Computed values

formula & space group & system & method & remark & result \\
\hline
Mo1 Si4 W1 & Cmmm, No. 65 & (010) surface plane, d$_{slab}$ = 15.7 Å & DFT-PBE & - & average DOS within approximately ±0.2 eV of the Fermi level 0.321 states/eV per atom \\
C1 N2 Zr3 & Immm, No. 71 & (010) surface plane, d$_{slab}$ = 9.3 Å & DFT (LDA) & - & average DOS within approximately ±0.2 eV of the Fermi level 0.237 states/eV per atom \\
aluminum & - & (001) thin film, with a thickness of about 10 Å & WC & - & average DOS within approximately ±0.2 eV of the Fermi level 0.476 states/eV per atom \\
L12 CdPt$_{3}$ & - & (111) surface plane, d$_{slab}$ = 4.6 Å & DFT-PBEsol & - & average DOS within approximately ±0.2 eV of the Fermi level 1.155 states/eV per atom \\
niobium diboride & - & (11$\bar{2}$0) thin film, with a thickness of about 9 Å & DFT-PBEsol & - & average DOS within approximately ±0.2 eV of the Fermi level 0.315 states/eV per atom \\
1T-tantalum disulfide & - & 2D sheet, 4 ML & PBE+D3(BJ) & - & average DOS within approximately ±0.2 eV of the Fermi level 0.483 states/eV per atom \\
rock-salt TiC & Fm-3m & - & DFT (LDA) & - & average DOS within approximately ±0.2 eV of the Fermi level 0.152 states/eV per atom; Fermi-surface average of v$_{F}$ 5.549 10⁵ m/s \\
Bi1 In1 Ni2 & Pmn2$_{1}$, No. 31 & (100) surface plane, d$_{slab}$ = 6.1 Å & DFT-r2SCAN & - & average DOS within approximately ±0.2 eV of the Fermi level 0.726 states/eV per atom \\
Pt3 Ti1 & - & (111) thin film, approx. thickness 9 Å, Ir instead of the outermost Pt & DFT-PBEsol & - & average DOS within approximately ±0.2 eV of the Fermi level 0.832 states/eV per atom \\
zinc-blende iron mononitride & - & - & vdW-DF-cx & doubtful & average DOS within approximately ±0.2 eV of the Fermi level 0.665 states/eV per atom; Fermi-surface average of v$_{F}$ 3.613 10⁵ m/s \\
Hf1 N3 Ti1 Zr1 & Imm2, No. 44 & (010) surface plane, d$_{slab}$ = 9.0 Å & DFT-r2SCAN & doubtful & average DOS within approximately ±0.2 eV of the Fermi level 0.435 states/eV per atom \\
GaAl2 & C2/m & (100) surface, 21.0 Å film & DFT (LDA) & doubtful & average DOS within approximately ±0.2 eV of the Fermi level 0.381 states/eV per atom \\